First-principles data

| formula | space group | case | theory | remark | result |
|---|---|---|---|---|---|
| RuCo5Al6 | No. 65 | Ni on the Co site (site 3 of 3), with 20% nickel | r²SCAN+rVV10 | - | electronic DOS in a window of about ±0.4 eV centered on the Fermi energy 0.382 states/eV per atom |
| Fe3Ge | No. 225 | Pt on the Fe site (next to 8 Fe), with 8.33% platinum | GGA-PBEsol | - | electronic DOS in a window of about ±0.4 eV centered on the Fermi energy 0.964 states/eV per atom; spin polarization near the Fermi level -9.29 %; total spin magnetic moment of the cell 19.09 μ_B; largest atomic spin magnetic moment 2.550 μ_B |
| La4SnSbSe2 | No. 10 | neutral Sb-on-Se antisite defect (site 1 of 2), periodic cell with 32 atoms | HSE | - | electronic DOS in a window of about ±0.4 eV centered on the Fermi energy 0.230 states/eV per atom |
| TaCoNiSi3 | R3m | In substituting for Si (next to 3 Co and 1 Ni), 1 in 12 | HSE | - | electronic DOS in a window of about ±0.4 eV centered on the Fermi energy 0.137 states/eV per atom |
| Co3NiSi4 | No. 123 | Fe on the Co site (site 3 of 3), 1 out of 12 | GGA-PBEsol | - | electronic DOS in a window of about ±0.4 eV centered on the Fermi energy 0.644 states/eV per atom; spin polarization near the Fermi level -17.35 %; total spin magnetic moment of the cell 4.15 μ_B; largest atomic spin magnetic moment 0.907 μ_B |
| LaCoNiAs2 | Cmme | Si substituting for As (4-fold site), 1 in 12 | GGA-PBEsol | - | electronic DOS in a window of about ±0.4 eV centered on the Fermi energy 0.637 states/eV per atom |
| Cu2GeS2Se | No. 44 | - | vdW-DF2 | - | electronic DOS in a window of about ±0.4 eV centered on the Fermi energy 0.113 states/eV per atom |
| Zr5Te6 | No. 164 | La on the Zr site (site 1 of 4), 1 out of 15 | GGA-PBEsol | - | electronic DOS in a window of about ±0.4 eV centered on the Fermi energy 0.624 states/eV per atom |
| Sr2GaAl7 | P-4m2 | Sn substituting for Ga, 1 in 4 | GGA-PBEsol | - | electronic DOS in a window of about ±0.4 eV centered on the Fermi energy 0.288 states/eV per atom |
| La2Pd5P2 | No. 123 | neutral P self-interstitial, periodic cell with 36 atoms | GGA-PBEsol | - | electronic DOS in a window of about ±0.4 eV centered on the Fermi energy 0.327 states/eV per atom |
| AuLi4 | No. 87 | - | WC | - | electronic DOS in a window of about ±0.4 eV centered on the Fermi energy 0.347 states/eV per atom |
| PdAu12Ag3 | No. 123 | neutral Pd self-interstitial, periodic cell with 32 atoms | r²SCAN | - | electronic DOS in a window of about ±0.4 eV centered on the Fermi energy 0.279 states/eV per atom |
| Mg3La3Ir2Au | No. 157 | neutral Mg self-interstitial, periodic cell with 27 atoms | HSE | - | electronic DOS in a window of about ±0.4 eV centered on the Fermi energy 0.519 states/eV per atom |
| RuIr3 | No. 194 | - | HSE12s | - | electronic DOS in a window of about ±0.4 eV centered on the Fermi energy 0.923 states/eV per atom |
| VCo2Ga | No. 225 | - | r²SCAN | - | electronic DOS in a window of about ±0.4 eV centered on the Fermi energy 0.364 states/eV per atom; largest atomic spin magnetic moment 1.113 μ_B |
| Sc19NbGe12 | No. 149 | - | HSE12s | doubtful: the average over energy may be far from the value at the Fermi level itself, and can even change the other way | electronic DOS in a window of about ±0.4 eV centered on the Fermi energy 0.476 states/eV per atom |
| Pd2ZnIn | No. 123 | Cd on the In site, 1 out of 8 | r²SCAN+D3(BJ) | - | electronic DOS in a window of about ±0.4 eV centered on the Fermi energy 0.359 states/eV per atom |
| Ca2IrRh3 | R-3m | Pt substituting for Ir, 1 in 4 | LDA (VWN) | - | electronic DOS in a window of about ±0.4 eV centered on the Fermi energy 1.082 states/eV per atom |
| VMoAs4 | No. 8 | Sn on the As site (next to 3 As, 2 Mo and 1 V), 1 out of 24 | DFT-LDA | - | electronic DOS in a window of about ±0.4 eV centered on the Fermi energy 0.458 states/eV per atom |
| Li2NiCuO4 | P2/m | Ag substituting for Ni, 1 in 4 | HSE | - | electronic DOS in a window of about ±0.4 eV centered on the Fermi energy 0.116 states/eV per atom |
| CoAl6Ge2 | No. 157 | neutral vacant Ge site, periodic cell with 27 atoms | DFT-LDA | - | electronic DOS in a window of about ±0.4 eV centered on the Fermi energy 0.328 states/eV per atom |
| ordered YAs0.75Sb0.25 | No. 65 | neutral vacant Y site (next to 4 As and 2 Sb), periodic cell with 32 atoms | r²SCAN | - | electronic DOS in a window of about ±0.4 eV centered on the Fermi energy 0.267 states/eV per atom |
| Ta2FeB2 | No. 127 | neutral vacant B site, periodic cell with 30 atoms | HSE | - | electronic DOS in a window of about ±0.4 eV centered on the Fermi energy 0.267 states/eV per atom; spin polarization near the Fermi level -3.26 %; total spin magnetic moment of the cell 12.58 μ_B; largest atomic spin magnetic moment 2.708 μ_B |
| PdCu | R-3m | neutral C interstitial, 32-atom cell | HISS | - | electronic DOS in a window of about ±0.4 eV centered on the Fermi energy 0.261 states/eV per atom |
| Mg7CuO8 | No. 123 | neutral Mg-on-Cu antisite defect, periodic cell with 64 atoms | GGA-PBEsol | - | electronic DOS in a window of about ±0.4 eV centered on the Fermi energy 0.148 states/eV per atom |
| GdAuCu4 | No. 216 | neutral interstitial C atom, periodic cell with 24 atoms | GGA-PBEsol | - | electronic DOS in a window of about ±0.4 eV centered on the Fermi energy 0.425 states/eV per atom; spin polarization near the Fermi level -7.28 %; total spin magnetic moment of the cell 28.49 μ_B; largest atomic spin magnetic moment 6.976 μ_B |
| Ta2NbTe4 | No. 6 | - | GGA-PBEsol | - | electronic DOS in a window of about ±0.4 eV centered on the Fermi energy 0.402 states/eV per atom; enthalpy of mixing ΔH_mix from the P63/m end members Nb3Te4 and Ta3Te4 -1.765 meV per atom |
| Pt9InSn2 | No. 123 | - | vdW-DF2 | - | electronic DOS in a window of about ±0.4 eV centered on the Fermi energy 0.460 states/eV per atom |
| Nb2Ru2Au | No. 127 | neutral Ru-on-Nb antisite defect, periodic cell with 30 atoms | r²SCAN | - | electronic DOS in a window of about ±0.4 eV centered on the Fermi energy 0.662 states/eV per atom |
| Zr4CuP | No. 124 | neutral vacant Cu site, periodic cell with 24 atoms | GGA-PBEsol | - | electronic DOS in a window of about ±0.4 eV centered on the Fermi energy 0.906 states/eV per atom |
| Ba3CaRh2O9 | No. 164 | Ni on the Rh site, 1 out of 4 | WC | - | electronic DOS in a window of about ±0.4 eV centered on the Fermi energy 0.470 states/eV per atom; spin polarization near the Fermi level -17.35 %; total spin magnetic moment of the cell 6.808 μ_B; largest atomic spin magnetic moment 1.155 μ_B |
| Ba6Ga5O | No. 167 | neutral vacant Ga site (4-fold site), periodic cell with 24 atoms | HISS | doubtful: the average over energy may be far from the value at the Fermi level itself, and can even change the other way | electronic DOS in a window of about ±0.4 eV centered on the Fermi energy 0.469 states/eV per atom |